First-principles data

As measured, V2WO6 (P42/mnm) has a density of 6560 kg/m³, or 6.56 g/cm³. Within r²SCAN+U, trirutile V2WO6 is found to have a ρ of 6.61 g/cm3 and an energy relative to competing phases of -35 meV atom⁻¹.

Within r²SCAN, O4 Te1 Ti1 in Pna21 is found to have a volume of 12.0 Å³/atom.

Within HSE06, Cs3SbTe4 in Pnma is found to have a calculated bandgap energy of 1.45 eV.

As1 In3 Te3 in Cm was studied in r²SCAN+rVV10, where its bulk modulus B equals 33 GPa.

Within r²SCAN+U, with HSE06's ε∞, Cu1 Lu1 O3 in Pnma is found to have an ε(0) of 19.5.

Ba1 Ge3 (10-12) in P63/mmc was studied in r²SCAN, where its γ_surf equals 0.38 J m⁻².

Lu2CrSbO7 in C2/c (temperature: 300) was studied in Boltzmann equation in r²SCAN+U, where its average frequency-normalised phonon broadening at 300 K at the r2SCAN+U level equals 3.3 %.

Within Boltzmann equation in r²SCAN, Al1 Sb1 Te1 in Pnma (temperature: 300) is found to have a r2SCAN BTE lattice thermal conductivity at 300 K, averaged over x, y and z of 6.16 W/mK, a minimum over directions of the lattice thermal conductivity κl at 300 K from r2SCAN Boltzmann transport of 2.60 W/mK, a κL,max/κL,min at 300 K (r2SCAN, BTE) of 4.47, an average relative linewidth ⟨Γ/ω⟩ at 300 K from the r2SCAN phonon Boltzmann equation of 0.60 % and a coherence fraction κC/(κP + κC) at 300 K from r2SCAN BTE calculations of 1.00 %.

Within r²SCAN+U, Bi1 Cu2 O4 in Imma is found to have a ΔEf of -0.82 eV/atom.

Al1 B1 Ge1 O6 Sr1 in R-3 was studied in r²SCAN, where its bulk modulus B equals 127 GPa.

ZrMo6S8 in P1 was studied in an independent-particle absorption spectrum (r²SCAN, shifted to HSE06's gap) (remark: by direct transitions alone, 0.16 eV above the indirect gap), where its E(α = 1 μm⁻¹) equals 1.26 eV.

Within Boltzmann equation in r²SCAN+U, Ni2 O4 Zn1 in I41/a (temperature: 300) (remark: without scattering by spins) is found to have a κl,avg (300 K, phonon BTE, r2SCAN+U) of 21.62 W/mK, a minimum over directions of the lattice thermal conductivity κl at 300 K from Boltzmann transport using r2SCAN with a Hubbard U correction of 20.77 W/mK and a κL,max/κL,min at 300 K from the r²SCAN+U phonon BTE of 1.12.

Within r²SCAN+rVV10, Cl6 Ge3 Te2 in P-3 is found to have a ΔEf of -0.74 eV/atom.

Within r²SCAN's bands fitted to HSE06's (with spin-orbit coupling), Ge2 S1 Se1 in Pmc21 (temperature: 900, bands: hse06, carriers: electrons, doping: 19) is found to have an energy gap Eg of the band structure used, at the HSE06+SOC level of 1.53 eV.

The (010) surface of RuGaAl in Fdd2 was studied in r²SCAN, where its γ_surf equals 1.93 J m⁻².

alpha-BeO (21-30) was studied in r²SCAN, where its γ_surf equals 1.63 J m⁻².

As3 Ge1 Si2 in Cmc21 was studied in r²SCAN+rVV10, without spin-orbit coupling, over all directions, where its electron effective mass equals 0.33 m₀.

B3 K1 S5 in P1 (gap: G0W0) was studied in G₀W₀@r²SCAN, where its calculated Eg^dir (G0W0, no excitonic effects) equals 4.37 eV.

Within HSE06, Al3 Ga2 I9 Se1 in R-3 is found to have a calculated minimum vertical gap between the valence and conduction bands of 4.05 eV.

pseudobrookite-type Sc2TiO5 was studied in r²SCAN, where its magnetic moment per atom equals 0.00 Bohr magnetons per atom.

Within r²SCAN, As2 S3 Tm3 (001) in I4/mmm is found to have a γ_surf of 0.76 J m⁻².

Hg3 Mo1 O4 in P2/c was studied in r²SCAN+rVV10, where its ΔEf equals -1.14 eV/atom.

Mo1 Se16 W7 in P-6m2 was studied in HSE06, where its calculated bandgap energy equals 1.48 eV.

Within r²SCAN+U, Cu2 O4 Sc1 in C2/c is found to have a bulk modulus B of 185 GPa.